[r2SCAN] amorphous InGaZnO4, Zn atom (neighbours O at 1.86, 2.07 and 2.10 Å; H at 1.59 Å; nearest metal Ga at 2.72 Å; 1.59 Å from the defect) at interstitial H (charge -1; as H on metal; nearest metals Zn at 1.6 Å, Zn at 1.7 Å, Ga at 2.5 Å, Ga at 2.8 Å and In at 3.5 Å) (remark: not checked against measurements; a learned potential made the glass; usually not the lowest form at this charge; includes a lasting rearrangement of the glass; without the cell's charged background, about 0.2 eV higher per unit of positive charge; with the core hole its sign may differ): initial-state Zn 1s binding energy relative to the average for zinc in the defect-free film = 0.87 eV, initial-state Zn 1s core-level shift (CLS) from the same atom's binding energy in the pristine structure = 0.26 eV